Computed values

Compound; Space group; Functional; Average volume per atom [Å^3/atom]
Ba3Se2S; No. 15; r²SCAN+rVV10; 34.9
InAgAu2; No. 119; DFT-r2SCAN; 18.4
GaMo2C; No. 160; DFT-r2SCAN; 13.1
Pt5RhMg2; No. 55; DFT-r2SCAN; 15.0
Ga4RhNi2La; No. 166; DFT-r2SCAN; 16.6
Ti4AlSe8; No. 216; DFT-r2SCAN; 22.2
Cs2NaYAt6; Fm-3m; r²SCAN+rVV10; 48.1
ordered ScRhGa1.5Al0.5; No. 8; DFT-r2SCAN; 16.6